Calculated properties

r2SCAN gives BaSrV4N8 in P-31m a N c-axis RMS displacement at 298 K of 0.093 Å and an rms vibrational amplitude of nitrogen in a direction perpendicular to c at 298 K of 0.086 Å.
r2SCAN+rVV10 gives ZnInGaTeSe3 in P1 a root-mean-square displacement of zinc atoms along a at 298 K of 0.119 Å, a u_rms(Zn) along b at 298 K of 0.121 Å, a Zn c-axis RMS displacement at 298 K of 0.118 Å, a root-mean-square displacement of indium atoms along a at 298 K of 0.111 Å, a u_rms(In) along b at 298 K of 0.109 Å and an In c-axis RMS displacement at 298 K of 0.112 Å.
r2SCAN predicts that Na4OsH6 in R-3c has a Na c-axis RMS displacement at 298 K of 0.159 Å, an rms vibrational amplitude of sodium in a direction perpendicular to c at 298 K of 0.151 Å, an Os c-axis RMS displacement at 298 K of 0.100 Å, an rms vibrational amplitude of osmium in a direction perpendicular to c at 298 K of 0.096 Å, a H c-axis RMS displacement at 298 K of 0.177 Å and an rms vibrational amplitude of hydrogen in a direction perpendicular to c at 298 K of 0.177 Å.
r2SCAN gives Ti6O11(OH)2 in C2/m a root-mean-square displacement of hydrogen atoms along a at 298 K of 0.109 Å, a u_rms(H) along b at 298 K of 0.208 Å and a H c-axis RMS displacement at 298 K of 0.165 Å.
r2SCAN gives Ga3AlN4 in Cm a root-mean-square displacement of gallium atoms along a at 298 K of 0.057 Å, a u_rms(Ga) along b at 298 K of 0.056 Å, a Ga c-axis RMS displacement at 298 K of 0.056 Å, a root-mean-square displacement of aluminum atoms along a at 298 K of 0.058 Å, a u_rms(Al) along b at 298 K of 0.056 Å and an Al c-axis RMS displacement at 298 K of 0.056 Å.
r2SCAN predicts that SrGeS2 in Pm has a root-mean-square displacement of sulfur atoms along a at 298 K of 0.109 Å, a u_rms(S) along b at 298 K of 0.103 Å and a S c-axis RMS displacement at 298 K of 0.094 Å.
r2SCAN gives Zn2SiO4 in I-42d a Zn c-axis RMS displacement at 298 K of 0.087 Å, an rms vibrational amplitude of zinc in a direction perpendicular to c at 298 K of 0.082 Å, a Si c-axis RMS displacement at 298 K of 0.070 Å, an rms vibrational amplitude of silicon in a direction perpendicular to c at 298 K of 0.067 Å, an O c-axis RMS displacement at 298 K of 0.088 Å and an rms vibrational amplitude of oxygen in a direction perpendicular to c at 298 K of 0.083 Å.
r2SCAN+U gives HfVSi2O7 in C2 a root-mean-square displacement of hafnium atoms along a at 298 K of 0.058 Å, a u_rms(Hf) along b at 298 K of 0.056 Å, a Hf c-axis RMS displacement at 298 K of 0.058 Å, a root-mean-square displacement of vanadium atoms along a at 298 K of 0.070 Å, a u_rms(V) along b at 298 K of 0.063 Å and a V c-axis RMS displacement at 298 K of 0.073 Å.
r2SCAN predicts that BaCu(SeO3)2 in C2/c has a root-mean-square displacement of barium atoms along a at 298 K of 0.120 Å, a u_rms(Ba) along b at 298 K of 0.121 Å, a Ba c-axis RMS displacement at 298 K of 0.097 Å, a root-mean-square displacement of copper atoms along a at 298 K of 0.137 Å, a u_rms(Cu) along b at 298 K of 0.090 Å and a Cu c-axis RMS displacement at 298 K of 0.103 Å.
r2SCAN+rVV10 gives AgCd2GaSe2S2 in Cm a root-mean-square displacement of gallium atoms along a at 298 K of 0.110 Å, a u_rms(Ga) along b at 298 K of 0.124 Å, a Ga c-axis RMS displacement at 298 K of 0.123 Å, a root-mean-square displacement of selenium atoms along a at 298 K of 0.138 Å, a u_rms(Se) along b at 298 K of 0.142 Å and a Se c-axis RMS displacement at 298 K of 0.149 Å.
r2SCAN+rVV10 gives MgGaAlTeSe3 in P1 a root-mean-square displacement of magnesium atoms along a at 298 K of 0.121 Å, a u_rms(Mg) along b at 298 K of 0.116 Å, a Mg c-axis RMS displacement at 298 K of 0.126 Å, a root-mean-square displacement of gallium atoms along a at 298 K of 0.107 Å, a u_rms(Ga) along b at 298 K of 0.107 Å and a Ga c-axis RMS displacement at 298 K of 0.106 Å.
r2SCAN+rVV10 gives SnHPO3 in Cc a root-mean-square displacement of tin atoms along a at 298 K of 0.106 Å, a u_rms(Sn) along b at 298 K of 0.121 Å, a Sn c-axis RMS displacement at 298 K of 0.110 Å, a root-mean-square displacement of hydrogen atoms along a at 298 K of 0.181 Å, a u_rms(H) along b at 298 K of 0.173 Å and a H c-axis RMS displacement at 298 K of 0.189 Å.
r2SCAN predicts that MnTiVSe4 in Cm has a root-mean-square displacement of vanadium atoms along a at 298 K of 0.085 Å, a u_rms(V) along b at 298 K of 0.093 Å, a V c-axis RMS displacement at 298 K of 0.082 Å, a root-mean-square displacement of selenium atoms along a at 298 K of 0.085 Å, a u_rms(Se) along b at 298 K of 0.083 Å and a Se c-axis RMS displacement at 298 K of 0.081 Å.
r2SCAN+U gives Mg2ScMoO6 in P1 a root-mean-square displacement of molybdenum atoms along a at 298 K of 0.057 Å, a u_rms(Mo) along b at 298 K of 0.055 Å, a Mo c-axis RMS displacement at 298 K of 0.056 Å, a root-mean-square displacement of oxygen atoms along a at 298 K of 0.072 Å, a u_rms(O) along b at 298 K of 0.073 Å and an O c-axis RMS displacement at 298 K of 0.076 Å.
r2SCAN+rVV10 gives Ag2MnGeTe4 in I-42m a Te c-axis RMS displacement at 298 K of 0.135 Å and an rms vibrational amplitude of tellurium in a direction perpendicular to c at 298 K of 0.146 Å.
r2SCAN+rVV10 predicts that SiOF2 in P21 has a root-mean-square displacement of fluorine atoms along a at 298 K of 0.194 Å, a u_rms(F) along b at 298 K of 0.192 Å and a F c-axis RMS displacement at 298 K of 0.181 Å.
r2SCAN predicts that Cu2CdSnSe2S2 in C2 has a root-mean-square displacement of sulfur atoms along a at 298 K of 0.102 Å, a u_rms(S) along b at 298 K of 0.106 Å and a S c-axis RMS displacement at 298 K of 0.107 Å.
r2SCAN predicts that monoclinic NaSbS2 in C2/c has a u_rms(Sb) along b at 298 K of 0.120 Å.
r2SCAN+U gives PbNi(SeO3)2 in Cmc21 a root-mean-square displacement of lead atoms along a at 298 K of 0.127 Å, a u_rms(Pb) along b at 298 K of 0.101 Å, a Pb c-axis RMS displacement at 298 K of 0.105 Å, a root-mean-square displacement of nickel atoms along a at 298 K of 0.077 Å, a u_rms(Ni) along b at 298 K of 0.088 Å and a Ni c-axis RMS displacement at 298 K of 0.091 Å.
r2SCAN gives ordered CuGaSe1.5S0.5 in C2 a root-mean-square displacement of copper atoms along a at 298 K of 0.124 Å, a u_rms(Cu) along b at 298 K of 0.122 Å, a Cu c-axis RMS displacement at 298 K of 0.125 Å, a root-mean-square displacement of gallium atoms along a at 298 K of 0.094 Å, a u_rms(Ga) along b at 298 K of 0.097 Å and a Ga c-axis RMS displacement at 298 K of 0.096 Å.
r2SCAN+rVV10 predicts that NH4BAsO4F in Cc has a root-mean-square displacement of boron atoms along a at 298 K of 0.086 Å, a u_rms(B) along b at 298 K of 0.082 Å, a B c-axis RMS displacement at 298 K of 0.101 Å, a root-mean-square displacement of arsenic atoms along a at 298 K of 0.077 Å, a u_rms(As) along b at 298 K of 0.074 Å and an As c-axis RMS displacement at 298 K of 0.094 Å.
r2SCAN predicts that BaZnB2O5 in C2 has a root-mean-square displacement of boron atoms along a at 298 K of 0.088 Å, a u_rms(B) along b at 298 K of 0.084 Å, a B c-axis RMS displacement at 298 K of 0.113 Å, a root-mean-square displacement of oxygen atoms along a at 298 K of 0.101 Å, a u_rms(O) along b at 298 K of 0.091 Å and an O c-axis RMS displacement at 298 K of 0.139 Å.
r2SCAN+rVV10 gives ordered CdGeAs1.5P0.5 in C2 a root-mean-square displacement of arsenic atoms along a at 298 K of 0.105 Å, a u_rms(As) along b at 298 K of 0.097 Å, an As c-axis RMS displacement at 298 K of 0.097 Å, a root-mean-square displacement of phosphorus atoms along a at 298 K of 0.093 Å, a u_rms(P) along b at 298 K of 0.096 Å and a P c-axis RMS displacement at 298 K of 0.097 Å.
r2SCAN+U predicts that MgMn2SnO6 in R3 has a Mg c-axis RMS displacement at 298 K of 0.074 Å, an rms vibrational amplitude of magnesium in a direction perpendicular to c at 298 K of 0.073 Å, a Mn c-axis RMS displacement at 298 K of 0.067 Å, an rms vibrational amplitude of manganese in a direction perpendicular to c at 298 K of 0.063 Å, a Sn c-axis RMS displacement at 298 K of 0.062 Å and an rms vibrational amplitude of tin in a direction perpendicular to c at 298 K of 0.056 Å.
r2SCAN gives SrTaAsO6 in P312 a Sr c-axis RMS displacement at 298 K of 0.075 Å, an rms vibrational amplitude of strontium in a direction perpendicular to c at 298 K of 0.098 Å, a Ta c-axis RMS displacement at 298 K of 0.100 Å, an rms vibrational amplitude of tantalum in a direction perpendicular to c at 298 K of 0.061 Å, an As c-axis RMS displacement at 298 K of 0.080 Å and an rms vibrational amplitude of arsenic in a direction perpendicular to c at 298 K of 0.062 Å.
r2SCAN predicts that AgCuF4 in P21/c has a root-mean-square displacement of fluorine atoms along a at 298 K of 0.126 Å, a u_rms(F) along b at 298 K of 0.133 Å and a F c-axis RMS displacement at 298 K of 0.140 Å.
r2SCAN predicts that AgBiMo2O8 in I-4 has an Ag c-axis RMS displacement at 298 K of 0.103 Å, an rms vibrational amplitude of silver in a direction perpendicular to c at 298 K of 0.115 Å, a Bi c-axis RMS displacement at 298 K of 0.107 Å, an rms vibrational amplitude of bismuth in a direction perpendicular to c at 298 K of 0.096 Å, a Mo c-axis RMS displacement at 298 K of 0.095 Å and an rms vibrational amplitude of molybdenum in a direction perpendicular to c at 298 K of 0.080 Å.
r2SCAN predicts that Ga5P3Se2S in Pmm2 has a root-mean-square displacement of gallium atoms along a at 298 K of 0.093 Å, a u_rms(Ga) along b at 298 K of 0.089 Å, a Ga c-axis RMS displacement at 298 K of 0.094 Å, a root-mean-square displacement of phosphorus atoms along a at 298 K of 0.084 Å, a u_rms(P) along b at 298 K of 0.083 Å and a P c-axis RMS displacement at 298 K of 0.085 Å.
r2SCAN+rVV10 gives TlV3O6(SeO3)2 in P63 a Tl c-axis RMS displacement at 298 K of 0.241 Å, an rms vibrational amplitude of thallium in a direction perpendicular to c at 298 K of 0.181 Å, a V c-axis RMS displacement at 298 K of 0.097 Å, an rms vibrational amplitude of vanadium in a direction perpendicular to c at 298 K of 0.077 Å, a Se c-axis RMS displacement at 298 K of 0.080 Å and an rms vibrational amplitude of selenium in a direction perpendicular to c at 298 K of 0.095 Å.
r2SCAN+rVV10 predicts that SnP2Se6 in R3 has a Sn c-axis RMS displacement at 298 K of 0.135 Å, an rms vibrational amplitude of tin in a direction perpendicular to c at 298 K of 0.100 Å, a P c-axis RMS displacement at 298 K of 0.118 Å, an rms vibrational amplitude of phosphorus in a direction perpendicular to c at 298 K of 0.095 Å, a Se c-axis RMS displacement at 298 K of 0.138 Å and an rms vibrational amplitude of selenium in a direction perpendicular to c at 298 K of 0.117 Å.
r2SCAN predicts that Cu2CdSiTe2S2 in Fmm2 has a root-mean-square displacement of sulfur atoms along a at 298 K of 0.102 Å, a u_rms(S) along b at 298 K of 0.104 Å and a S c-axis RMS displacement at 298 K of 0.104 Å.
r2SCAN+rVV10 gives ZnBeTe2 in Cm a u_rms(Zn) along b at 298 K of 0.114 Å, a Zn c-axis RMS displacement at 298 K of 0.109 Å, a root-mean-square displacement of beryllium atoms along a at 298 K of 0.105 Å, a u_rms(Be) along b at 298 K of 0.110 Å and a Be c-axis RMS displacement at 298 K of 0.109 Å.